1T-hafnium diselenide
functional: DFT (r2SCAN)
remark: doubtful: it includes the strain energy of another functional's geometry
energy of formation: -1.6 eV/atom

ErFe2Si2 (space group I4/mmm)
functional: MACE-MPA-0 (machine-learned potential)
energy of formation: -0.7 eV/atom

Ag₂BaF₁₂ (space group P4̄m2, tetragonal)
functional: mBEEF
remark: doubtful: it includes the strain energy of another functional's geometry
energy of formation: -1.5 eV/atom

La₃Pt₂RhSn₃ (space group P6̄2m, hexagonal)
functional: hybrid DFT (HSE06)
remark: doubtful: it includes the strain energy of another functional's geometry
energy of formation: -1.2 eV/atom

Bi₂MgTe₄ (space group R3̄m, rhombohedral), sheet, 1L nanosheet
functional: r2SCAN+D3(BJ)
energy of formation: -0.4 eV/atom

IrOPtRaSe₅ (space group P1, triclinic)
functional: mBEEF
remark: doubtful: it includes the strain energy of another functional's geometry
energy of formation: -0.6 eV/atom

GeHfMo (space group Pnma, orthorhombic)
functional: hybrid DFT (HSE06)
remark: doubtful: it includes the strain energy of another functional's geometry
energy of formation: -0.6 eV/atom

LaPSe (space group Pnma, orthorhombic)
functional: PET-OMAD-S+D3(BJ) (machine-learned potential)
energy of formation: -1.4 eV/atom